Calculations on an O atom (bonded to 3 In and 1 Ga; 2.88 Å from the defect) at an O vacancy (charge +2; the missing O was bonded to 1 In, 1 Ga and 1 Zn; nearest metals In at 1.9 Å, Zn at 2.0 Å, Ga at 2.5 Å, Ga at 3.1 Å and Ga at 3.3 Å) in a-InGaZnO4 obtained at a quenching rate of 270 K ps⁻¹ with r2SCAN (remark: such values missed their lab check; a learned potential made the glass) yield a C_Q(¹⁷O) of 2.35 MHz and an asymmetry ηQ of the quadrupole coupling tensor of 0.75.